Relaxed structures from a DFT study of these cases:
- tetrakis(dimethylamido)hafnium adsorbed on a full inhibitor layer of phenol (bound by phenol → C6H5O* + H*; 1.7 per nm²) on amorphous Si3N4 with 4.3 NH2 and 4.3 NH per nm²
- the reaction N-H* + Hf(NMe2)4 → N-Hf(NMe2)3* + HNMe2 (Hf(NMe2)4 = tetrakis(dimethylamido)hafnium) at a full inhibitor layer of phenol (bound by phenol → C6H5O* + H*; 1.7 per nm²) on amorphous Si3N4 with 4.3 NH2 and 4.3 NH per nm²
- the reaction [C6H5O]* + Hf(NMe2)4 → NMe2* + [C6H5O]Hf(NMe2)3 (Hf(NMe2)4 = tetrakis(dimethylamido)hafnium) at a full inhibitor layer of phenol (bound by phenol → C6H5O* + H*; 1.7 per nm²) on amorphous Si3N4 with 4.3 NH2 and 4.3 NH per nm²
- tetrakis(dimethylamido)hafnium adsorbed on a full inhibitor layer of phenol (bound by phenol → C6H5O* + H*; 1.7 per nm²), less one molecule per cell, on amorphous Si3N4 with 4.3 NH2 and 4.3 NH per nm²
- the reaction N-H* + Hf(NMe2)4 → N-Hf(NMe2)3* + HNMe2 (Hf(NMe2)4 = tetrakis(dimethylamido)hafnium) at a full inhibitor layer of phenol (bound by phenol → C6H5O* + H*; 1.7 per nm²), less one molecule per cell, on amorphous Si3N4 with 4.3 NH2 and 4.3 NH per nm²
- the reaction [C6H5O]* + Hf(NMe2)4 → NMe2* + [C6H5O]Hf(NMe2)3 (Hf(NMe2)4 = tetrakis(dimethylamido)hafnium) at a full inhibitor layer of phenol (bound by phenol → C6H5O* + H*; 1.7 per nm²), less one molecule per cell, on amorphous Si3N4 with 4.3 NH2 and 4.3 NH per nm²

They can include metastable forms and reference structures, such as a clean host or a free molecule. Learned potentials proposed many of the starting structures, and made any amorphous part.

A slab (C20H64HfN50O2Si31), relaxed in r2SCAN+rVV10 with the first 39 atoms held:
168
Lattice="10.7284 0 0 0.5929 10.8538 0 0 0 30" pbc="T T F"
H 2.188 4.547 6
H 5.754 2.33 6.18
H 10.494 4.261 6.169
H 3.997 7.335 6.398
H 6.981 8.052 6.417
H 3.483 2.948 6.589
H 6.258 10.457 6.727
H 5.228 4.859 6.786
Si 1.007 4.577 6.898
H 1.956 8.568 7.009
H 10.335 1.802 7.178
N 3.734 6.919 7.282
Si 5.192 1.868 7.478
N 3.711 2.662 7.536
N 8.811 6.255 7.483
H 2.967 10.382 7.474
N 5.474 0.144 7.553
H 8.732 0.884 7.606
H 11.187 8.916 7.608
N 0.959 6.191 7.706
Si 7.428 7.49 7.714
N 8.138 0.096 7.828
Si 4.791 5.75 7.882
Si 2.231 7.385 7.867
N 10.335 8.554 8.019
N 1.193 3.546 8.275
Si 10.277 6.88 8.401
N 3.258 10.443 8.433
Si 10.619 2.415 8.501
N 6.178 6.616 8.522
Si 6.697 0.455 8.707
N 6.376 2.136 8.839
Si 2.889 3.427 8.774
Si 9.291 9.658 8.783
Si 8.696 4.95 8.914
N 7.897 8.588 8.904
N 9.094 3.269 8.985
N 3.942 4.813 9.137
N 2.371 7.853 9.543
N 0.517 1.154 9.542
Si 2.23 0.784 9.609
Si 3.471 9.244 9.618
Si 7.533 3.028 9.799
N 9.8 5.959 9.782
N 7.268 4.741 9.885
N 3.068 2.229 10
N 4.949 8.598 10.005
Si 6.603 8.923 10.009
Si 6.411 6.192 10.216
N 7.009 10.539 10.337
N 9.522 10.684 10.286
Si 10.439 0.329 10.841
Si 3.948 4.995 10.846
N 3.315 10.521 10.812
Si 2.014 7.014 11.125
N 5.02 6.2 11.25
N 6.913 7.643 11.159
N 2.335 5.277 11.308
N 0.844 9.651 11.308
N 8.06 2.555 11.377
Si 10.072 5.749 11.441
H 1.844 9.615 11.422
Si 8.328 10.421 11.489
N 4.627 3.656 11.605
Si 4.769 7.872 11.637
Si 3.606 2.343 11.661
N 0.424 7.036 11.733
N 10.573 4.132 11.822
H 7.303 2.659 12.049
N 3.045 7.926 12.214
N 8.988 8.901 12.229
N 10.473 1.306 12.281
Si 9.551 2.785 12.273
Si 10.676 8.597 12.297
Si 4.113 10.541 12.333
N 4.474 1.088 12.44
H 5.251 3.814 12.388
Si 1.477 4.187 12.422
N 8.774 6.086 12.51
Si 7.934 7.565 12.542
N 2.163 2.586 12.595
N 5.132 9.196 12.71
H 6.081 9.518 12.856
N 7.159 0.279 12.961
H 8.309 5.314 12.969
Si 1.208 1.254 13.301
N 2.744 10.61 13.393
Si 5.795 1.17 13.521
Si 2.428 8.904 13.615
H 8.279 10.751 13.742
N 0.737 8.716 13.842
N 6.168 2.799 13.881
N 9.056 3.078 13.92
N 1.395 4.776 14.044
N 7.066 7.509 14.016
H 7.141 3.037 14.11
H 1.094 5.738 14.145
H 9.59 3.827 14.346
H 6.321 8.145 14.261
H 9.187 2.259 14.508
H 5.516 3.316 14.456
H 2.225 4.649 14.61
H 11.153 8.131 14.608
H 4.769 6.365 14.748
H 7.566 7.201 14.845
O 5.413 0.348 14.92
N 0.769 1.603 14.929
H 9.562 5.829 14.894
O 3.232 8.489 14.993
H 0.685 2.593 15.135
H 9.797 10.13 15.302
H 7.17 5.088 15.548
C 4.038 6.305 15.549
H 1.422 1.204 15.591
H 8.236 9.376 15.68
C 3.153 7.364 15.752
H 3.711 10.566 15.91
C 9.737 5.835 15.98
C 4.911 0.855 16.082
C 9.049 9.983 16.097
H 4.654 4.367 16.249
H 10.546 6.547 16.176
H 8.033 0.115 16.348
H 10.127 4.844 16.263
C 3.971 5.198 16.389
C 3.662 0.421 16.522
H 6.643 2.041 16.531
C 7.504 5.197 16.593
N 8.549 6.188 16.729
C 2.227 7.315 16.791
C 5.666 1.724 16.872
H 7.85 4.202 16.921
H 1.562 8.158 16.941
H 0.792 10.263 16.978
H 6.636 5.478 17.192
H 6.465 9.432 17.213
N 9.639 9.341 17.26
C 3.04 5.137 17.422
C 2.172 6.204 17.622
H 5.067 8.424 17.612
C 3.173 0.863 17.745
C 10.755 10.118 17.757
C 5.949 8.928 18.036
H 9.851 0.271 18.078
H 2.207 0.508 18.089
C 5.164 2.157 18.094
H 3 4.263 18.06
Hf 8.732 7.694 18.091
H 1.438 6.18 18.419
C 3.917 1.731 18.537
H 11.23 9.623 18.61
H 5.759 2.831 18.702
N 6.828 7.989 18.702
H 5.588 9.712 18.717
H 9.867 4.863 19.13
H 5.294 6.695 19.355
H 3.536 2.061 19.495
N 9.77 6.888 19.638
C 6.146 7.267 19.755
C 10.079 5.52 19.976
H 0.41 5.391 20.249
H 6.826 6.566 20.245
H 5.748 7.946 20.524
H 9.749 8.828 20.457
C 10.073 7.81 20.713
H 9.488 5.17 20.837
H 11.152 7.859 20.925
H 9.561 7.536 21.647

A slab (C20H64HfN50O2Si31), relaxed in r2SCAN+rVV10 with the first 39 atoms held:
168
Lattice="10.7284 0 0 0.5929 10.8538 0 0 0 30" pbc="T T F"
H 2.188 4.547 6
H 5.754 2.33 6.18
H 10.494 4.261 6.169
H 3.997 7.335 6.398
H 6.981 8.052 6.417
H 3.483 2.948 6.589
H 6.258 10.457 6.727
H 5.228 4.859 6.786
Si 1.007 4.577 6.898
H 1.956 8.568 7.009
H 10.335 1.802 7.178
N 3.734 6.919 7.282
Si 5.192 1.868 7.478
N 3.711 2.662 7.536
N 8.811 6.255 7.483
H 2.967 10.382 7.474
N 5.474 0.144 7.553
H 8.732 0.884 7.606
H 11.187 8.916 7.608
N 0.959 6.191 7.706
Si 7.428 7.49 7.714
N 8.138 0.096 7.828
Si 4.791 5.75 7.882
Si 2.231 7.385 7.867
N 10.335 8.554 8.019
N 1.193 3.546 8.275
Si 10.277 6.88 8.401
N 3.258 10.443 8.433
Si 10.619 2.415 8.501
N 6.178 6.616 8.522
Si 6.697 0.455 8.707
N 6.376 2.136 8.839
Si 2.889 3.427 8.774
Si 9.291 9.658 8.783
Si 8.696 4.95 8.914
N 7.897 8.588 8.904
N 9.094 3.269 8.985
N 3.942 4.813 9.137
N 2.371 7.853 9.543
N 0.522 1.155 9.542
Si 2.234 0.787 9.609
Si 3.476 9.243 9.618
Si 7.534 3.028 9.797
N 9.798 5.957 9.784
N 7.264 4.736 9.877
N 3.073 2.23 10.001
Si 6.619 8.909 10.039
N 4.952 8.611 10.058
Si 6.426 6.193 10.217
N 7.014 10.536 10.34
N 9.526 10.683 10.286
Si 10.44 0.331 10.841
Si 3.953 5.002 10.846
N 3.324 10.519 10.809
Si 1.988 6.996 11.113
N 6.991 7.6 11.121
N 2.33 5.268 11.299
N 5.027 6.208 11.256
N 0.851 9.654 11.311
N 8.066 2.564 11.372
Si 10.048 5.746 11.446
H 1.852 9.615 11.411
Si 8.329 10.427 11.493
N 4.632 3.666 11.61
Si 3.612 2.352 11.661
N 0.404 7.033 11.731
Si 4.708 7.861 11.65
N 10.566 4.131 11.82
H 7.308 2.624 12.047
N 3.007 7.889 12.214
N 8.992 8.916 12.236
N 10.482 1.307 12.281
Si 9.551 2.783 12.273
Si 10.672 8.6 12.291
Si 4.145 10.543 12.313
N 4.484 1.096 12.425
H 5.251 3.82 12.397
Si 1.469 4.184 12.416
N 8.761 6.08 12.534
Si 7.941 7.58 12.541
N 2.169 2.59 12.596
N 5.18 9.198 12.671
N 7.229 0.339 12.953
H 8.337 5.307 13.03
Si 1.221 1.251 13.295
N 2.769 10.607 13.382
Si 5.811 1.127 13.503
Si 2.415 8.909 13.587
H 5.214 9.013 13.667
H 8.345 10.802 13.731
N 0.734 8.717 13.841
N 6.144 2.753 13.917
N 9.063 3.09 13.922
N 1.372 4.773 14.038
H 7.107 3.017 14.142
H 1.052 5.731 14.134
N 7.122 7.63 14.058
H 9.639 3.811 14.346
H 6.899 8.549 14.419
H 9.158 2.265 14.507
H 5.475 3.257 14.484
H 2.202 4.665 14.608
H 0.451 8.071 14.568
H 4.802 6.355 14.815
H 7.55 7.105 14.816
O 5.411 0.252 14.878
N 0.794 1.582 14.931
O 3.277 8.48 14.938
H 9.564 5.955 14.953
H 0.7 2.568 15.15
H 7.147 4.98 15.383
H 9.197 9.244 15.393
H 1.456 1.179 15.583
C 4.021 6.297 15.567
C 3.142 7.369 15.717
H 3.746 10.432 15.939
H 8.569 10.804 15.954
C 4.936 0.746 16.059
C 9.641 5.933 16.051
C 9.264 9.983 16.195
H 10.28 10.403 16.177
H 4.546 4.339 16.284
H 10.129 4.987 16.336
H 10.335 6.734 16.337
C 7.437 5.041 16.444
C 3.877 5.186 16.392
C 3.704 0.296 16.532
H 6.653 1.969 16.467
H 7.877 4.063 16.704
N 8.359 6.119 16.699
C 2.158 7.342 16.703
C 5.688 1.638 16.827
H 1.509 8.204 16.826
H 6.527 5.182 17.03
C 2.88 5.139 17.363
C 2.027 6.224 17.52
N 8.927 9.386 17.467
C 3.228 0.746 17.757
C 5.196 2.087 18.048
H 2.779 4.26 17.988
H 2.275 0.377 18.123
Hf 8.409 7.55 18.146
H 5.997 9.464 18.116
H 4.672 8.292 18.158
H 1.241 6.209 18.266
H 7.628 0.316 18.369
C 3.964 1.647 18.519
H 5.787 2.783 18.634
C 8.931 10.353 18.551
C 5.561 8.648 18.698
H 9.927 10.795 18.711
N 6.526 7.585 18.893
H 5.107 6.049 19.208
H 9.089 4.875 19.257
H 3.589 1.994 19.475
N 9.748 6.853 19.542
H 8.631 9.881 19.499
C 5.987 6.503 19.69
H 5.217 9.067 19.657
H 6.733 5.714 19.833
H 10.749 5.009 19.85
C 9.743 5.454 19.918
H 10.685 8.661 20.054
H 0.96 7.228 20.304
C 10.658 7.615 20.367
H 5.675 6.845 20.688
H 9.396 5.302 20.952
H 10.373 7.588 21.43

A slab (C20H64HfN50O2Si31), relaxed in r2SCAN+rVV10 with the first 39 atoms held:
168
Lattice="10.7284 0 0 0.5929 10.8538 0 0 0 30" pbc="T T F"
H 2.188 4.547 6
H 5.754 2.33 6.18
H 10.494 4.261 6.169
H 3.997 7.335 6.398
H 6.981 8.052 6.417
H 3.483 2.948 6.589
H 6.258 10.457 6.727
H 5.228 4.859 6.786
Si 1.007 4.577 6.898
H 1.956 8.568 7.009
H 10.335 1.802 7.178
N 3.734 6.919 7.282
Si 5.192 1.868 7.478
N 3.711 2.662 7.536
N 8.811 6.255 7.483
H 2.967 10.382 7.474
N 5.474 0.144 7.553
H 8.732 0.884 7.606
H 11.187 8.916 7.608
N 0.959 6.191 7.706
Si 7.428 7.49 7.714
N 8.138 0.096 7.828
Si 4.791 5.75 7.882
Si 2.231 7.385 7.867
N 10.335 8.554 8.019
N 1.193 3.546 8.275
Si 10.277 6.88 8.401
N 3.258 10.443 8.433
Si 10.619 2.415 8.501
N 6.178 6.616 8.522
Si 6.697 0.455 8.707
N 6.376 2.136 8.839
Si 2.889 3.427 8.774
Si 9.291 9.658 8.783
Si 8.696 4.95 8.914
N 7.897 8.588 8.904
N 9.094 3.269 8.985
N 3.942 4.813 9.137
N 2.371 7.853 9.543
N 0.517 1.154 9.541
Si 2.23 0.785 9.609
Si 3.471 9.244 9.617
Si 7.533 3.028 9.798
N 9.799 5.96 9.782
N 7.268 4.741 9.885
N 3.069 2.229 9.999
N 4.949 8.598 10.005
Si 6.603 8.923 10.009
Si 6.412 6.191 10.216
N 7.009 10.538 10.338
N 9.522 10.685 10.286
Si 10.439 0.329 10.841
Si 3.949 4.995 10.846
N 3.316 10.521 10.811
Si 2.014 7.014 11.125
N 5.02 6.2 11.25
N 6.915 7.642 11.158
N 2.337 5.278 11.313
N 0.844 9.652 11.309
N 8.058 2.552 11.376
Si 10.072 5.749 11.44
H 1.845 9.615 11.422
Si 8.328 10.423 11.49
N 4.629 3.656 11.605
Si 4.767 7.872 11.637
Si 3.606 2.343 11.661
N 0.424 7.036 11.733
N 10.572 4.131 11.817
H 7.3 2.658 12.047
N 3.045 7.925 12.213
N 8.987 8.901 12.231
N 10.473 1.307 12.28
Si 9.55 2.786 12.271
Si 10.676 8.597 12.296
Si 4.114 10.541 12.333
N 4.474 1.088 12.44
H 5.252 3.816 12.389
Si 1.474 4.186 12.423
N 8.777 6.086 12.514
Si 7.935 7.564 12.541
N 2.165 2.588 12.598
N 5.132 9.195 12.709
H 6.083 9.517 12.852
N 7.16 0.28 12.962
H 8.314 5.314 12.975
Si 1.208 1.254 13.301
N 2.745 10.609 13.393
Si 5.795 1.169 13.524
Si 2.428 8.903 13.613
H 8.281 10.752 13.742
N 0.737 8.716 13.841
N 6.164 2.797 13.888
N 9.055 3.086 13.918
N 1.375 4.775 14.044
N 7.064 7.506 14.016
H 7.135 3.042 14.117
H 1.051 5.731 14.139
H 9.601 3.828 14.343
H 6.315 8.139 14.257
H 9.175 2.266 14.507
H 5.505 3.314 14.456
H 2.205 4.67 14.615
H 11.154 8.13 14.607
H 4.774 6.363 14.716
H 7.565 7.205 14.846
O 5.414 0.341 14.919
N 0.766 1.602 14.928
H 9.486 5.833 14.951
O 3.232 8.484 14.988
H 0.679 2.593 15.132
H 9.798 10.125 15.29
C 4.049 6.298 15.522
H 1.422 1.208 15.591
H 7.166 5.107 15.676
C 3.161 7.351 15.737
H 8.234 9.38 15.673
H 3.697 10.578 15.89
C 9.725 5.849 16.025
C 4.91 0.842 16.083
C 9.049 9.986 16.085
H 4.686 4.362 16.213
H 10.529 6.578 16.172
H 8.038 0.122 16.333
H 10.147 4.864 16.287
C 3.995 5.187 16.358
C 3.652 0.421 16.511
H 6.652 2.007 16.554
C 7.521 5.2 16.716
N 8.575 6.185 16.837
C 2.24 7.292 16.781
C 5.669 1.696 16.886
H 1.572 8.131 16.94
H 0.798 10.252 16.946
H 7.87 4.2 17.023
H 6.384 9.093 17.005
N 9.64 9.348 17.249
H 6.668 5.478 17.337
C 3.073 5.117 17.399
C 2.197 6.176 17.606
C 3.157 0.861 17.732
H 5.017 8.246 17.741
C 10.765 10.122 17.732
H 9.87 0.282 18.043
H 3.044 4.241 18.035
C 5.929 8.822 17.964
H 2.183 0.517 18.065
C 5.164 2.125 18.108
Hf 8.743 7.733 18.158
H 1.472 6.142 18.41
C 3.908 1.711 18.538
H 5.624 9.758 18.452
H 11.24 9.632 18.587
H 5.761 2.787 18.726
N 6.848 8.06 18.786
H 10.176 5.061 19.448
H 3.522 2.042 19.495
N 9.802 7.091 19.761
H 5.358 7.012 19.855
C 6.236 7.654 20.031
C 10.292 5.818 20.226
H 9.494 9.08 20.393
H 0.63 5.865 20.503
H 6.947 7.097 20.647
H 5.887 8.522 20.614
C 9.946 8.143 20.75
H 11.001 8.361 20.974
H 9.747 5.474 21.119
H 9.446 7.887 21.696

A slab (C12H40N46O2Si31), relaxed in r2SCAN+rVV10 with the first 39 atoms held:
131
Lattice="10.7284 0 0 0.5929 10.8538 0 0 0 27.5" pbc="T T F"
H 2.188 4.547 6
H 5.754 2.33 6.18
H 10.494 4.261 6.169
H 3.997 7.335 6.398
H 6.981 8.052 6.417
H 3.483 2.948 6.589
H 6.258 10.457 6.727
H 5.228 4.859 6.786
Si 1.007 4.577 6.898
H 1.956 8.568 7.009
H 10.335 1.802 7.178
N 3.734 6.919 7.282
Si 5.192 1.868 7.478
N 3.711 2.662 7.536
N 8.811 6.255 7.483
H 2.967 10.382 7.474
N 5.474 0.144 7.553
H 8.732 0.884 7.605
H 11.187 8.916 7.608
N 0.959 6.191 7.706
Si 7.428 7.49 7.714
N 8.138 0.096 7.828
Si 4.791 5.75 7.882
Si 2.231 7.385 7.867
N 10.335 8.554 8.019
N 1.193 3.546 8.275
Si 10.277 6.88 8.401
N 3.258 10.443 8.433
Si 10.619 2.415 8.501
N 6.178 6.616 8.522
Si 6.697 0.455 8.707
N 6.376 2.136 8.839
Si 2.889 3.427 8.774
Si 9.291 9.658 8.783
Si 8.696 4.95 8.914
N 7.897 8.588 8.904
N 9.094 3.269 8.985
N 3.942 4.813 9.137
N 2.371 7.853 9.543
N 0.52 1.159 9.543
Si 2.232 0.785 9.611
Si 3.473 9.244 9.619
Si 7.533 3.028 9.801
N 9.794 5.963 9.783
N 7.268 4.741 9.886
N 3.072 2.229 10.001
N 4.949 8.594 10.01
Si 6.604 8.919 10.011
Si 6.41 6.191 10.216
N 7.007 10.538 10.335
N 9.523 10.695 10.281
Si 10.44 0.337 10.841
Si 3.952 4.989 10.849
N 3.318 10.521 10.814
Si 2.017 7.01 11.124
N 6.924 7.634 11.153
N 2.34 5.274 11.318
N 5.021 6.198 11.252
N 0.847 9.658 11.296
N 8.059 2.557 11.38
Si 10.074 5.749 11.439
H 1.846 9.62 11.416
Si 8.33 10.425 11.481
N 4.637 3.649 11.604
Si 4.759 7.868 11.643
Si 3.61 2.338 11.665
N 0.425 7.039 11.72
N 10.572 4.128 11.802
H 7.301 2.647 12.053
N 3.04 7.923 12.216
N 8.989 8.903 12.207
N 10.475 1.31 12.285
Si 9.551 2.789 12.274
Si 10.675 8.602 12.276
Si 4.111 10.534 12.34
H 5.25 3.813 12.394
Si 1.469 4.181 12.42
N 4.473 1.08 12.451
N 8.797 6.093 12.537
Si 7.947 7.567 12.531
N 2.167 2.586 12.598
N 5.131 9.187 12.715
H 6.082 9.511 12.844
N 7.174 0.281 12.954
H 8.323 5.319 12.986
Si 1.211 1.253 13.308
N 2.74 10.602 13.399
Si 5.802 1.154 13.528
Si 2.409 8.9 13.616
H 8.291 10.747 13.732
N 0.714 8.723 13.828
N 6.164 2.781 13.895
N 9.069 3.107 13.924
N 1.328 4.762 14.041
N 7.086 7.527 14.014
H 7.131 3.029 14.13
H 0.932 5.689 14.139
H 9.618 3.864 14.32
H 6.412 8.222 14.301
H 9.234 2.3 14.521
H 5.497 3.3 14.452
H 11.152 8.073 14.549
H 2.157 4.712 14.623
H 4.92 6.512 14.774
H 7.607 7.189 14.811
O 5.455 0.294 14.909
N 0.783 1.608 14.936
O 3.17 8.449 15.006
H 0.76 2.599 15.154
C 4.125 6.314 15.485
H 1.386 1.146 15.605
C 3.119 7.261 15.67
H 3.8 10.443 15.962
C 4.994 0.747 16.111
H 4.896 4.413 16.127
C 4.098 5.141 16.232
H 6.735 1.925 16.542
C 3.767 0.281 16.579
C 2.097 7.029 16.59
H 1.346 7.796 16.747
C 5.767 1.597 16.902
C 3.071 4.89 17.137
C 2.072 5.841 17.312
H 3.063 3.966 17.701
C 3.31 0.684 17.827
H 1.273 5.665 18.024
C 5.295 1.997 18.147
H 2.359 0.311 18.191
C 4.066 1.546 18.615
H 5.9 2.658 18.758
H 3.707 1.854 19.59

A slab (C20H64HfN50O2Si31), relaxed in r2SCAN+rVV10 with the first 39 atoms held:
168
Lattice="10.7284 0 0 0.5929 10.8538 0 0 0 30" pbc="T T F"
H 2.188 4.547 6
H 5.754 2.33 6.18
H 10.494 4.261 6.169
H 3.997 7.335 6.398
H 6.981 8.052 6.417
H 3.483 2.948 6.589
H 6.258 10.457 6.727
H 5.228 4.859 6.786
Si 1.007 4.577 6.898
H 1.956 8.568 7.009
H 10.335 1.802 7.178
N 3.734 6.919 7.282
Si 5.192 1.868 7.478
N 3.711 2.662 7.536
N 8.811 6.255 7.483
H 2.967 10.382 7.474
N 5.474 0.144 7.553
H 8.732 0.884 7.606
H 11.187 8.916 7.608
N 0.959 6.191 7.706
Si 7.428 7.49 7.714
N 8.138 0.096 7.828
Si 4.791 5.75 7.882
Si 2.231 7.385 7.867
N 10.335 8.554 8.019
N 1.193 3.546 8.275
Si 10.277 6.88 8.401
N 3.258 10.443 8.433
Si 10.619 2.415 8.501
N 6.178 6.616 8.522
Si 6.697 0.455 8.707
N 6.376 2.136 8.839
Si 2.889 3.427 8.774
Si 9.291 9.658 8.783
Si 8.696 4.95 8.914
N 7.897 8.588 8.904
N 9.094 3.269 8.985
N 3.942 4.813 9.137
N 2.371 7.853 9.543
Si 2.238 0.782 9.615
N 0.528 1.172 9.553
Si 3.478 9.242 9.614
Si 7.532 3.028 9.793
N 9.796 5.948 9.788
N 7.26 4.735 9.869
N 3.082 2.225 9.993
N 4.954 8.589 10.02
Si 6.614 8.916 10.031
Si 6.429 6.191 10.222
N 7.007 10.541 10.339
N 9.518 10.72 10.275
Si 10.431 0.361 10.844
Si 3.953 4.996 10.845
N 3.335 10.511 10.811
Si 1.986 7.006 11.102
N 6.975 7.619 11.143
N 2.337 5.277 11.31
N 5.032 6.201 11.265
N 0.855 9.687 11.285
N 8.045 2.563 11.376
H 1.856 9.661 11.398
Si 10.057 5.754 11.454
Si 8.328 10.464 11.485
N 4.619 3.655 11.614
Si 4.712 7.867 11.63
Si 3.595 2.337 11.659
N 0.397 7.065 11.68
N 10.565 4.145 11.891
H 7.281 2.691 12.036
N 3.008 7.896 12.194
N 9.011 8.962 12.215
N 10.443 1.317 12.301
Si 9.524 2.802 12.291
Si 10.689 8.627 12.255
Si 4.113 10.527 12.347
N 4.465 1.077 12.428
H 5.226 3.814 12.409
Si 1.49 4.203 12.432
N 8.722 6.079 12.489
Si 7.991 7.615 12.518
N 2.147 2.577 12.573
N 5.079 9.153 12.722
N 7.193 0.341 12.964
Si 1.181 1.271 13.32
H 8.706 5.529 13.338
H 5.9 9.2 13.315
N 2.728 10.594 13.385
Si 5.771 1.14 13.51
Si 2.42 8.884 13.591
H 8.281 10.738 13.723
H 4.522 6.478 13.849
N 0.717 8.699 13.827
N 8.965 3.08 13.922
N 6.084 2.755 13.953
N 1.481 4.998 13.969
H 7.025 3.112 14.125
N 7.285 7.904 14.054
H 2.371 5.363 14.289
H 8.789 2.189 14.379
H 0.533 7.844 14.352
H 5.367 3.232 14.482
H 9.626 3.568 14.526
H 6.669 7.268 14.537
H 1.092 4.422 14.709
H 7.809 8.463 14.708
O 5.239 0.276 14.831
N 0.867 1.655 14.95
C 4.518 6.476 14.931
O 3.039 8.381 15.045
H 6.021 4.968 15.075
H 1.784 1.374 15.33
H 11.202 10.618 15.525
C 5.342 5.6 15.633
C 3.728 7.391 15.631
H 8.895 10.7 15.718
H 9.502 9.044 15.972
C 5.597 0.178 16.133
H 2.609 3.495 16.082
H 8.287 4.833 16.188
H 10.555 5.958 16.212
H 5.571 8.992 16.182
H 3.792 2.23 16.43
H 6.271 2.202 16.38
C 9.481 10.061 16.38
N 10.84 10.597 16.481
H 8.178 3.177 16.804
N 10.134 3.951 16.753
H 0.957 8.678 16.804
C 5.976 9.808 16.765
C 6.117 1.249 16.867
C 3.057 2.91 16.889
C 8.709 4.128 16.924
H 1.184 5.074 16.924
Hf 0.164 2.03 16.954
C 10.828 5.203 16.968
C 5.349 5.567 17.02
C 3.699 7.326 17.031
H 2.038 10.047 17.104
C 1.011 9.692 17.215
H 8.979 10.05 17.345
H 3.61 3.602 17.536
N 2.053 2.186 17.645
H 6 4.884 17.552
H 3.081 8.031 17.571
C 4.494 6.419 17.713
H 8.464 4.518 17.927
H 10.587 5.633 17.956
C 6.258 9.662 18.116
C 6.413 1.086 18.214
H 0.753 9.67 18.272
H 3.38 0.778 18.499
H 6.073 8.706 18.592
C 2.632 1.527 18.798
N 10.048 1.616 18.829
H 6.83 1.92 18.768
H 4.46 6.393 18.796
C 6.774 10.725 18.85
H 9.777 10.555 19.013
H 10.702 3.602 19.203
H 1.854 1.026 19.377
H 3.145 2.246 19.455
C 9.522 0.535 19.622
C 10.265 2.748 19.725
H 6.997 10.607 19.903
H 8.658 0.861 20.223
H 9.322 3.082 20.186
H 10.267 0.151 20.343
H 0.22 2.484 20.548
